Calculated properties

r2SCAN+rVV10 predicts that the reaction Si-C + HBr → Si-Br + H-C of one molecule with one Si-C bond in organosilicate glass (SiCOH) with CH2 as a quarter of its bridges (modelled as Si32C16O48H32) (at one 1.87 Å bond picked for a low product, with the attacked Si bonded to 2 O and 2 C, and the leaving C to 2 H and 2 Si at angles of 103°, 114° and 116° to the bond, in the product) (remark: the glass is a bond-switching model) has a d(Si–C) between the attacked and leaving atoms of 3.65 Å, a distance between the attacked Si and the Br of the molecule of 2.22 Å, a r(Br_mol···H_transferred) of 5.69 Å and a leaving C–transferred H separation of 1.09 Å.